Calculated properties

At the rev-vdW-DF2//r2SCAN+rVV10 level, the removal of one surface atom as Cu(g) on Cu(100) slab, initially bare, with I surface coverage of 7.9 atoms per square nanometre (1.01 nm² slab cell) (remark: not checked against measurements; a rebuilt layer, which a real surface needn't reach; an upper bound) shows an energy required for removal at the least strongly held site found, any ligands being taken from the surface of 3.60 eV.

According to rev-vdW-DF2 with HSE06 band edges, a silicon substitutional on lead (SiPb) in Pb₂ZrTiO₆ (lead zirconium titanium oxide) (R3m) (substitutional 3a site bonded to 9 O, mean bond length at the site 2.77 Å, atoms exchanged with the pure elemental phases) (remark: not checked against measurements) has a formation energy (EF = Eg/2) of -1.56 eV and an energetically most favorable charge state, Fermi level halfway between VBM and CBM of 2 e.

According to r2SCAN+rVV10, single Co atom on a freestanding h-BN monolayer with a tetravacancy made by removing one boron atom and its three nearest neighbours (at the site where it adsorbs) has an electrons lost by Co according to Bader charge analysis of 0.17 e, an atomic moment of cobalt by Hirshfeld analysis of 1.19 Bohr magnetons, a N↑ − N↓ of 1 Bohr magnetons and a shortest Co–B interatomic distance of 1.96 Å.

According to transition-state theory on r2SCAN+rVV10, one CH4 molecule in non-crystalline SiBCN with 8 atom % H (represented by Si₂₈B₂₄N₅₄C₈H₁₀) (at one cell's bottleneck, in a ring of 5 Si, 3 B, 2 C and 6 N atoms, centred 1.58 Å from the nearest atom of the undisturbed glass, closest contact H to B 1.81 Å) (remark: not checked against measurements; the glass is a bond-switching model; may hold only below about 10^5 Pa; for the intact gas, which may also react with the glass; uncertain by an order of magnitude or more; a real film may be far more permeable) has a base-10 logarithm of the gas permeability of that cell in mol/(m·s·Pa) at 25 °C in the dilute limit of -45.4.

According to binary-encounter-Bethe (BEB) theory on Hartree-Fock orbitals with an ωB97M-V threshold, gaseous HfCp(NH2) (name: amido(cyclopentadienyl)hafnium) (remark: not checked against measurements; Hartree-Fock's electronic state may differ from DFT's; spin-contaminated) has a total cross section for ionization by electron impact at 8 eV of 0.876 Å², a total cross section for ionization by electron impact at 10 eV of 2.07 Å², a total cross section for ionization by electron impact at 12 eV of 3.68 Å², a total cross section for ionization by electron impact at 15 eV of 5.83 Å², a total cross section for ionization by electron impact at 20 eV of 9.64 Å² and a total cross section for ionization by electron impact at 30 eV of 14.8 Å².

At the rev-vdW-DF2//r2SCAN+rVV10 level, the reaction H2O(g) → OH* + H* (dissociative adsorption) at two neighbouring top atoms (bare Si and bare Si) on otherwise H-saturated Si(111) (in-plane supercell area 1.15 nm²) (remark: r2SCAN+rVV10 missed its lab check on barriers; a lower path may exist) shows an Ea from the adsorbed state of 0.04 eV, an apparent activation energy (TS relative to the separated reactants) of -0.88 eV and a reverse reaction barrier of 1.99 eV.

At the r2SCAN with HSE06 band edges level, carbon at an interstitial site (Cᵢ) in ceria (CeO₂) (Fm-3m) (best-case growth conditions for incorporation, μ_C = 0 eV with the elemental standard state as zero) (remark: a lower state may be missing; not checked against measurements) shows a ΔEf(q = +4) with the Fermi energy at the VBM of -6.10 eV, a ΔEf(q = +3) with the Fermi energy at the VBM of -3.79 eV, a ΔEf(q = +1) with the Fermi energy at the VBM of 1.70 eV, a ΔEf(q = 0) with the Fermi energy at the VBM of 4.44 eV and a formation energy (EF = Eg/2) of 1.15 eV.

According to r2SCAN ΔSCF, an O atom (neighbours Zn at 1.97 Å (which has 2 O), Zn at 2.01 Å (4 O), In at 2.20 Å (6 O), In at 2.23 Å (6 O); 2.42 Å from the defect) at an O vacancy holding one H (charge -1; as H on metal; the missing O was bonded to 1 Ga and 2 Zn; nearest metals Ga at 1.7 Å, Zn at 1.9 Å, Zn at 2.1 Å, Ga at 3.2 Å and Ga at 3.6 Å) in amorphous InGaZnO₄ (remark: not checked against measurements; a learned potential made the glass; it may ionize in a larger cell; metals trap two of the electrons, and in HSE06 such forms are almost never as stable as charge +1; without the cell's charged background, about 0.2 eV higher per unit of positive charge) has an O 1s XPS binding energy shift vs. the mean over O atoms in the defect-free film of -0.30 eV.

At the ωB97M-V//ωB97X-D3(BJ) level, gaseous Mo(OH)4⁻ (anion of: tetrahydroxomolybdenum) (remark: a ground state's spin is unsure) shows a lowest-energy spin multiplicity of 4.

According to HSE06 (relaxed in HSE06), Cl on O's site in amorphous In-Ga-Zn oxide (In:Ga:Zn = 4:1:1) (at an O site originally bonded to In at 2.13 Å, In at 2.18 Å, In at 2.26 Å, In at 2.32 Å, Fermi level at the conduction band minimum, against ½Cl2 and ½O2) (remark: a learned potential made the glass; not checked against measurements; one site in one model; may include the glass's own relaxation) has a formation energy in charge state +1 of 1.96 eV.

At the LDA on r2SCAN+rVV10 geometries level, the 180° domain wall on (010) in polar orthorhombic (Pca21) ZrO₂ (half-unit-cell shift of the polar layers, tetragonal pattern preserved, -1% biaxial strain transverse to the polar axis) (remark: not checked against measurements) shows an EDW of 287.2 mJ/m² and a wall-migration barrier for the entire wall advancing one step, each O staying in its own cation tetrahedron of 24.7 mJ/m².

At the rev-vdW-DF2 level, Al/Rh-terminated RhAl(110) with adsorbed C₂H₆ (remark: this method missed its lab check on binding energies) shows an adsorption free energy in the harmonic approximation at 200 °C and 10 Pa of 0.72 eV, an adsorption free energy in the harmonic approximation at 300 °C and 10 Pa of 0.91 eV and an adsorption free energy in the harmonic approximation at 400 °C and 10 Pa of 1.10 eV.